First-principles data

At the PET-OMat-S (machine-learned potential) level, MnPt2Sn in Fm-3m, cubic (remark: without LO-TO splitting) shows a maximum zone-center phonon frequency (no LO-TO splitting) of 166 cm⁻¹.
According to BEEF-vdW, MnFe2Pt2Co5 in P4/mmm, tetragonal (remark: doubtful: it includes the strain energy of another functional's geometry) has an E_f of -0.03 eV atom⁻¹.